Calculated properties

| Crystal | Symmetry | System | Method | Remark | Result |
|---|---|---|---|---|---|
| NaScPb2O6 | No. 146 | (10-10) plane strained biaxially by +1%, remaining dimensions unchanged | r²SCAN | - | energy relative to the unstrained structure 2.110 meV per atom; mean in-plane stress σ_∥ (positive = tensile) 2.489 GPa |
| RbLi2YCl6 | R-3 | +3.6% shear strain between [0001] and [1-100] | PET-OMAD-S (machine-learned potential) | - | energy relative to the unstrained structure 0.616 meV per atom; tangential stress 0.194 GPa |
| B19 VPt | - | +1.6% uniaxial deformation along [010], cell otherwise fixed | MEAM (force field) | - | energy relative to the unstrained structure 7.733 meV per atom; longitudinal stress in uniaxial tension (+) or compression (−) 11.91 GPa |
| Al2NP | P3m1 | +1% biaxial strain in the (0001) plane, other dimensions held | PBEsol | - | energy relative to the unstrained structure 2.292 meV per atom; mean in-plane stress σ_∥ (positive = tensile) 2.488 GPa |
| Sn2Si3Ge3 | No. 6 | +2% [001] uniaxial strain | r²SCAN | - | energy relative to the unstrained structure 3.922 meV per atom; longitudinal stress in uniaxial tension (+) or compression (−) 2.498 GPa |
| MgZn4S3Se2 | No. 160 | +1.2% [1-100] uniaxial strain | PET-OMat-S (machine-learned potential) | - | energy relative to the unstrained structure 0.761 meV per atom; longitudinal stress in uniaxial tension (+) or compression (−) 0.911 GPa |
| CsBe4P3 | P4/mmm | +2% uniaxial strain along [100] | MACE-MPA-0 (machine-learned potential) | - | energy relative to the unstrained structure 2.629 meV per atom; longitudinal stress in uniaxial tension (+) or compression (−) 2.397 GPa |
| SiGe | No. 166 | (11-20) plane strained biaxially by +3%, remaining dimensions unchanged | r²SCAN | - | energy relative to the unstrained structure 23.98 meV per atom; mean in-plane stress σ_∥ (positive = tensile) 5.595 GPa |
| NaZnSeH | No. 166 | (11-20)-plane biaxial strain: +1.5% | r²SCAN | - | energy relative to the unstrained structure 1.729 meV per atom; mean in-plane stress σ_∥ (positive = tensile) 0.992 GPa |
| perovskite KZnF3 | Pm-3m | +1.5% biaxial strain in the (001) plane | PBEsol | - | energy relative to the unstrained structure 2.031 meV per atom; mean in-plane stress σ_∥ (positive = tensile) 2.074 GPa |
| LiY2AuO2Te2 | No. 115 | +2.4% uniaxial deformation along [100], cell otherwise fixed | SCAN | doubtful: the cell isn't fully relaxed | energy relative to the unstrained structure 5.027 meV per atom; longitudinal stress in uniaxial tension (+) or compression (−) 3.290 GPa |
| Cs2SrCdCl6 | No. 225 | (110)-plane biaxial strain: -1.6% | mBEEF | - | energy relative to the unstrained structure 3.085 meV per atom; mean in-plane stress σ_∥ (positive = tensile) -0.770 GPa |
| WO2Cl2 | No. 26 | (100)-plane biaxial strain: -2% | rVV10 | - | energy relative to the unstrained structure 9.716 meV per atom; mean in-plane stress σ_∥ (positive = tensile) -3.554 GPa |
| In5As2Sb3 | R3m | -0.75% biaxial strain in the (11-20) plane | PBEsol | - | energy relative to the unstrained structure 0.878 meV per atom; mean in-plane stress σ_∥ (positive = tensile) -0.602 GPa |
| orthorhombic LaScO3 | Pnma | -1.2% uniaxial strain along [010] | r2SCAN+D3(BJ)-ATM | - | energy relative to the unstrained structure 1.307 meV per atom; longitudinal stress in uniaxial tension (+) or compression (−) -2.671 GPa |
| ZnGaAsS | R3m | +0.75% biaxial strain in the (0001) plane | r²SCAN | - | energy relative to the unstrained structure 1.095 meV per atom; mean in-plane stress σ_∥ (positive = tensile) 1.226 GPa |
| Nb2AsP | Pc | +1.8% shear strain between [100] and [010] | PBEsol | - | energy relative to the unstrained structure 1.247 meV per atom; tangential stress 1.337 GPa |
| SnGe3S2Se2 | No. 160 | (0001)-plane biaxial strain: -1.5% | r²SCAN | doubtful: it relaxed to a cell whose proportions differ from the given one's by over 8% | energy relative to the unstrained structure 1.500 meV per atom; mean in-plane stress σ_∥ (positive = tensile) -0.544 GPa |
| CdHfN2 | No. 166 | (0001)-plane biaxial strain: -1.6% | r²SCAN | - | energy relative to the unstrained structure 9.511 meV per atom; mean in-plane stress σ_∥ (positive = tensile) -7.679 GPa |
| PdCu2 | No. 12 | +2.4% [100] uniaxial strain | MEAM (force field) | - | energy relative to the unstrained structure 2.278 meV per atom; longitudinal stress in uniaxial tension (+) or compression (−) 2.457 GPa |
| MgPb2SnS4 | No. 10 | +1.2% [100] uniaxial strain | PBEsol | - | energy relative to the unstrained structure 0.637 meV per atom; longitudinal stress in uniaxial tension (+) or compression (−) 0.728 GPa |
| CsScS2 | No. 194 | -1.5% [1-100] uniaxial strain | rVV10 | - | energy relative to the unstrained structure 1.339 meV per atom; longitudinal stress in uniaxial tension (+) or compression (−) -1.101 GPa |
| ScTaO4 | No. 15 | (001) plane strained biaxially by -3.6%, remaining dimensions unchanged | r²SCAN | - | energy relative to the unstrained structure 39.34 meV per atom; mean in-plane stress σ_∥ (positive = tensile) -17.57 GPa |
| delafossite AgAlO2 | No. 166 | -2.25% uniaxial deformation along [1-100], cell otherwise fixed | PET-OMAD-S (machine-learned potential) | - | energy relative to the unstrained structure 5.499 meV per atom; longitudinal stress in uniaxial tension (+) or compression (−) -7.244 GPa |
| 3R-CuAlO2 | - | +1.6% uniaxial deformation along [11-20], cell otherwise fixed | r²SCAN | - | energy relative to the unstrained structure 2.427 meV per atom; longitudinal stress in uniaxial tension (+) or compression (−) 4.818 GPa |
| TiNi5 | No. 65 | -1% [001] uniaxial strain | MEAM (force field) | - | energy relative to the unstrained structure 0.709 meV per atom; longitudinal stress in uniaxial tension (+) or compression (−) -1.962 GPa |
| HfTi2S6 | No. 162 | (0001)-plane biaxial strain: -0.5% | rVV10 | - | energy relative to the unstrained structure 0.539 meV per atom; mean in-plane stress σ_∥ (positive = tensile) -0.843 GPa |
| BaSi2 | No. 191 | (11-20)-plane biaxial strain: -3% | SevenNet-0 (machine-learned potential) | - | energy relative to the unstrained structure 6.428 meV per atom; mean in-plane stress σ_∥ (positive = tensile) -1.461 GPa |
| Al7As2Sb5 | R3m | -1% uniaxial strain along [11-20] | r²SCAN | - | energy relative to the unstrained structure 0.798 meV per atom; longitudinal stress in uniaxial tension (+) or compression (−) -0.933 GPa |
| Al5C3N | No. 186 | +1% uniaxial deformation along [11-20], cell otherwise fixed | PBEsol | - | energy relative to the unstrained structure 1.154 meV per atom; longitudinal stress in uniaxial tension (+) or compression (−) 3.234 GPa |
| NaRa2O6Br | No. 225 | (001)-plane biaxial strain: -1.5% | LAK | - | energy relative to the unstrained structure 3.382 meV per atom; mean in-plane stress σ_∥ (positive = tensile) -2.176 GPa |
| Ga4In2PSb5 | P3m1 | -1.2% biaxial strain in the (11-20) plane | r²SCAN | - | energy relative to the unstrained structure 2.715 meV per atom; mean in-plane stress σ_∥ (positive = tensile) -1.304 GPa |